First-principles data

AcOH (R3̄m), (101̄0) slab, 6.0-Å-thick slab by HISS -> electron affinity 1.86 eV
YSiO (R-3m), (11-20) surface, 3.8 Å film by DFT-r2SCAN -> electron affinity 3.23 eV
strontium chloride SrCl₄ (P1̄), (100) slab, 15.3-Å-thick slab by DFT-r2SCAN -> electron affinity 4.79 eV
ordered Rb₀.₄Na₀.₆Br (C2/m), (010) slab, 4.5-Å-thick slab by HSE12s -> electron affinity 1.47 eV
ordered LaP₀.₂As₀.₈ (Immm), (010) slab, 12.2-Å-thick slab by r²SCAN+D3(BJ)-ATM -> electron affinity 3.71 eV
lanthanum tantalate (LaTaO₄) (I4₁/a), (101) slab, 9.7-Å-thick slab by vdW-DF-C09 -> electron affinity 0.96 eV
potassium chromium disulfide (KCrS₂) (P3̄m1), (101̄0) slab, 9.3-Å-thick slab by DFT-PBEsol -> electron affinity 3.55 eV
T-yttrium niobate, (001) slab, 8.2-Å-thick slab by DFT-r2SCAN -> electron affinity 3.38 eV
ordered Ga₀.₇₅Al₀.₂₅P₀.₂₅Sb₀.₇₅ (P3m1), (112̄0) slab, 8.4-Å-thick slab by HISS+SOC (remark: doubtful: this k-mesh is coarse for a metal) -> electron affinity 3.75 eV
strontium zinc fluoride SrZn₂F₆ (C2/m), (010) slab, 6.0-Å-thick slab by HISS -> electron affinity 1.74 eV
BaCF (C2/m), (010) surface, 8.7 Å film by PBEsol+D3 -> electron affinity 0.71 eV
ordered Sc₀.₆Ga₀.₄N (Immm), (010) slab, 6.7-Å-thick slab by DFT-PBEsol -> electron affinity 3.33 eV
SrS, (001) film, about 15 Å thick by LAK -> electron affinity 1.81 eV
lithium lutetium telluride LiLuTe₂ (R3̄m), (112̄0) slab, 10.5-Å-thick slab by r²SCAN+SOC -> electron affinity 3.59 eV
CaZnPH (R3̄m), (112̄0) slab, 6.0-Å-thick slab by DFT-PBEsol -> electron affinity 3.24 eV
Cs2SrSn2Se4 (C2/m), (010) surface, 8.5 Å film by SG4 (remark: doubtful: the cells may differ in a second way, such as a distortion that only some of them made, so their differences needn't come from the stated change) -> electron affinity 2.78 eV
VSe2H (R3m), sheet, 3 layers by vdW-DF3-opt1 -> electron affinity 4.69 eV
ordered Mg₀.₂Cd₀.₄Hg₀.₄Se (I4̄m2), (100) slab, 4.3-Å-thick slab by DFT-PBEsol -> electron affinity 4.11 eV
In3Al2AsSb4 (C2), (100) surface, 5.0 Å film by DFT-PBEsol -> electron affinity 3.90 eV
yttrium scandium copper oxide YScCu₂O₄ (P3̄m1), (112̄0) slab, 6.7-Å-thick slab by DFT-HSE06 -> electron affinity 1.51 eV
LiAlSe2 (Pna21), (010) surface, 12.4 Å film by MGGAC -> electron affinity 2.88 eV
cotunnite HfO2 (Pnma), (010) surface, 9.9 Å film by DFT-HSE06 -> electron affinity 3.07 eV [experiment: HfO2 (phase not stated): electron affinity 2.7 eV]
celestine (SrSO4) (Pnma), (001) surface, 3.4 Å film by HSEsol -> electron affinity 1.86 eV
SrCoTeO₅ (C2/c), (110) slab, 10.4-Å-thick slab by r²SCAN+rVV10 -> electron affinity 3.25 eV
HfZr₂S₃Se₃, nanosheet by DFT-r2SCAN (remark: doubtful) -> electron affinity 5.04 eV
magnesium sulfide MgS₂ (R3̄m), (112̄0) slab, 9.8-Å-thick slab by HSE06@PBE -> electron affinity 3.53 eV
Mg2RuH6 (Fm-3m), (111) surface, 7.6 Å film by DFT-PBEsol -> electron affinity 2.32 eV
ordered Ga₀.₈Al₀.₂P₀.₈Sb₀.₂ (Cm), (010) slab, 7.9-Å-thick slab by DFT-HSE06 -> electron affinity 3.93 eV
calcium bismuth fluoride CaBi₂F₈ (I4/mmm), (101) slab, 10.0-Å-thick slab by DFT-PBEsol -> electron affinity 3.63 eV
CoSb2-type rhodium diphosphide, (100) slab, 15.8-Å-thick slab by SCAN+rVV10 -> electron affinity 5.27 eV
gallium aluminum phosphide Ga₂AlP₃ (Cc), (010) slab, 17.3-Å-thick slab by HSEsol -> electron affinity 4.16 eV
barium titanium selenide Ba₂Ti₃Se₈ (C2/m), (110) slab, 19.8-Å-thick slab by TASK -> electron affinity 3.40 eV